With HSE, we obtain for monoclinic NiP2 a calculated bandgap of 1.37 eV. Experiment gives it a band gap of 0.5 eV (monoclinic, polycrystal, thermal gap, extrapolated to 0 K, resistivity versus temperature).

With rev-vdW-DF2, we obtain for Au1 Ga2 Mg4 Pt3 (C2) (remark: doubtful: it includes the strain energy of another functional's geometry) a formation energy from the elements of -0.69 eV atom⁻¹.

Calculations on Ag1 Al1 Mo3 Nb3 (R3) with r2SCAN+SOC yield a calculated bandgap of 0.00 eV.

Calculations on C40 NbSi2 with revTPSS yield a N(E) within ~0.2 eV of EF of 0.374 states/eV per atom.

Calculations on Al2 C2 Ca1 (P-3m1) with r²SCAN yield an atomic volume of 13.0 Å^3/atom.

Calculations on Mg5 Se1 Te4 (I-4m2) (-2% (001) biaxial strain) with GGA-PBEsol yield a static εr of 7.8.

With SevenNet-l3i5 (machine-learned potential), we obtain for Co1 Mn1 P4 (P2/m) (in the unit cell of MnRuP4) a lowest ω_opt(Γ) (< 0 if imaginary) of 125.2 cm^-1.

With r²SCAN, we obtain for Nb2 Ru3 Ti1 (P4/mmm) a N(E) within ~0.4 eV of EF of 0.850 states/eV per atom.

Calculations on Ag1 B1 Se2 (I-42d) with OFR2 yield a formation energy from the elements of -0.12 eV atom⁻¹.

With optPBE-vdW, we obtain for Pb2 S2 Se1 Sn1 (P3m1) a conduction-band effective mass of 0.15 mₑ.

With GGA-PBEsol, we obtain for RbClF (I4/mmm) a static εr of 8.5.

Calculations on Ca1 N1 P1 Zn1 (P4/nmm) with HSE yield a N(E) within ~0.2 eV of EF of 0.083 states/eV per atom.

Calculations on As1 Co4 La2 Sb3 (Amm2) with SevenNet-0 (machine-learned potential) yield an atomic volume of 19.9 Å^3/atom.

With SevenNet-l3i5 (machine-learned potential), we obtain for Ti4InN2S (P-6m2) a C44 of 60.74 GPa, a ν_VRH of 0.312, an aggregate compressional wave velocity VP of 6.819 km s⁻¹, a speed of sound (shear waves, polycrystal) of 3.567 km s⁻¹ and an elastic Debye temperature θD of 499.6 K.

With HSE, we obtain for Nb1 Ti5 (P6/mmm) a calculated bandgap of 0.00 eV.

Calculations on C6 Si5 Ti1 (P3m1) with r2SCAN+D3(BJ) yield a static εr of 12.8.